A F interstitial in 4H-silicon carbide (4H polytype, charge +1, Cs symmetry, atom: the defect's F, with 1 C and 1 Si as neighbours) was studied in RPBE at r2SCAN's lattice, where its highest local vibrational mode (LVM) frequency with only this atom allowed to move equals 712 1/cm. Within RPBE at r2SCAN's lattice, a N atom occupying an O lattice site in α-aluminum oxide (charge +2, C1 symmetry, atom: the defect's N, with 1 O and 3 Al as neighbours) is found to have a highest local vibrational mode (LVM) frequency with only this atom allowed to move of 690 1/cm. Within RPBE at r2SCAN's lattice, Si on Hf's site next to Zr on Hf's site in HfO2 (Pca21) (charge -2, C1 symmetry, atom: the defect's Si, with 3 O as neighbours) is found to have a highest local vibrational mode (LVM) frequency with only this atom allowed to move of 394 1/cm. A B atom occupying a Si lattice site paired with an O atom occupying a N lattice site in β-silicon nitride (charge 0, Cs symmetry, atom: the defect's O, with 2 Si as neighbours) was studied in DFT-r2SCAN, where its highest local vibrational mode (LVM) frequency with only this atom allowed to move equals 867 1/cm, its Einstein-oscillator wavenumber ν̃_E for one atom vibrating along its second-stiffest axis in an otherwise rigid lattice equals 521 1/cm and its Einstein wavenumber along the softest principal axis (all other atoms fixed) equals 365 1/cm. Interstitial H in Si2N2O (Cmc21) (charge +1, C1 symmetry, atom: the defect's H, with 1 N as neighbours) was studied in DFT-r2SCAN, where its highest local vibrational mode (LVM) frequency with only this atom allowed to move equals 3154 1/cm, its Einstein-oscillator wavenumber ν̃_E for one atom vibrating along its second-stiffest axis in an otherwise rigid lattice equals 1116 1/cm and its Einstein wavenumber along the softest principal axis (all other atoms fixed) equals 1096 1/cm. A Hf atom occupying a Si lattice site paired with the O self-interstitial in α-quartz silica (P3221) (charge -2, C1 symmetry, atom: the defect's O, with 1 Si and 1 Hf as neighbours) was studied in DFT-r2SCAN, where its highest local vibrational mode (LVM) frequency with only this atom allowed to move equals 789 1/cm, its Einstein-oscillator wavenumber ν̃_E for one atom vibrating along its second-stiffest axis in an otherwise rigid lattice equals 457 1/cm and its Einstein wavenumber along the softest principal axis (all other atoms fixed) equals 272 1/cm. Within PBEsol at r2SCAN's lattice, Al on Si's site next to N on Si's site in diamond cubic Si (Fd-3m) (charge 0, C3v symmetry, atom: the defect's N, with 3 Si and 1 Al as neighbours) is found to have an ωE (stiffest axis, all other atoms clamped, 64-site cell, 1 k-point) of 447 1/cm. A Fe atom occupying a Ga lattice site paired with the N self-interstitial in wurtzite gallium nitride (P63mc) (charge -1, Cs symmetry, atom: the defect's N, with 1 N, 2 Ga and 1 Fe as neighbours) was studied in DFT-r2SCAN, where its highest local vibrational mode (LVM) frequency with only this atom allowed to move equals 906 1/cm, its Einstein-oscillator wavenumber ν̃_E for one atom vibrating along its second-stiffest axis in an otherwise rigid lattice equals 547 1/cm and its Einstein wavenumber along the softest principal axis (all other atoms fixed) equals 473 1/cm. Interstitial C in monoclinic ZrO2 (P21/c) (charge +4, C1 symmetry, atom: the defect's C, with 3 O and 3 Zr as neighbours) was studied in DFT-r2SCAN (remark: the structure may be metastable in r2SCAN), where its highest local vibrational mode (LVM) frequency with only this atom allowed to move equals 1319 1/cm, its Einstein-oscillator wavenumber ν̃_E for one atom vibrating along its second-stiffest axis in an otherwise rigid lattice equals 1225 1/cm and its Einstein wavenumber along the softest principal axis (all other atoms fixed) equals 751 1/cm.